LaAl0.875Cu0.125O3 (R-3c), randomly mixed alloy / DFT-HSE06 / calculated band gap: 2.7 eV
LaGaOS2 (Pbcm), zirconium substitutional on lanthanum, at the chemical potential limit most favorable to the defect / r²SCAN with HSE06 band edges / formation energy with Fermi level in mid gap: 3.15 eV
SrFeF5 (0 0 1) surface (P21/c), F-terminated, with F and F beneath, from the bulk band edges / r²SCAN+U / electron affinity: 5.2 eV
Tl2TiF6 (10-10) surface (P-3m1), Tl-terminated, with F beneath, from the bulk band edges / DFT-r2SCAN / ionization potential: 7.2 eV
Mg2InSbN4 (Pmn21), indium vacancy / r²SCAN with HSE06 band edges / unpaired electrons (charge +3): 0.00 / unpaired electrons (charge +2): 1 / unpaired electrons (charge +1): 0.00 / unpaired electrons (charge 0): 1 / unpaired electrons (charge -1): 0.00
AgAlO2 (P63/mmc), silver vacancy / r²SCAN with HSE06 band edges / unpaired electrons (charge 0): 1 / unpaired electrons (charge -1): 0.00
α-Al2O3 (R-3c), As on O's site / r²SCAN with HSE06 band edges (remark: further charges may be stable) / unpaired electrons (charge +3): 0.00 / unpaired electrons (charge +2): 1 / unpaired electrons (charge +1): 0.00 / unpaired electrons (charge 0): 1 / unpaired electrons (charge -1): 0.00
ZrS2 (R-3m) / r²SCAN+rVV10 / layer electron affinity: 5.26 eV / layer thickness between outermost nuclei: 2.88 Å / layer strain when freed: 0.0 % / layer spacing in the crystal: 5.99 Å / shortest contact between layers: 3.77 Å
Bi12GeO20 (I23), Ge on Bi's site / r²SCAN with HSE06 band edges / transition level above valence band (+1/-1): 2.28 eV / transition level below conduction band (+1/-1): 1.35 eV
Y5Mg4Pd (P4/mmm), (100) surface, ending in Mg4Pd over 5 Y / DFT-r2SCAN / work function: 3.6 eV
Fe3Rh4Zn (10-11) surface (R-3m), terminated by half a layer of Zn, with Rh beneath / DFT-r2SCAN / outer atoms move out from slab middle (Zn): -0.12 Å
BiOSe (I4/mmm), (101) surface, ending in Bi over O, from the bulk band edges / DFT-r2SCAN / ionization potential: 4.1 eV